{"formula": "ScZrS3", "sg": "P-6c2", "xc": "mBEEF", "mean atomic volume [Å³/atom]": 22.3}
{"formula": "stannite copper cadmium germanium selenide", "case": "lithium replacing cadmium, 1/4 substitution", "xc": "MACE-MPA-0 (machine-learned potential)", "substitutional energy [eV]": -0.96}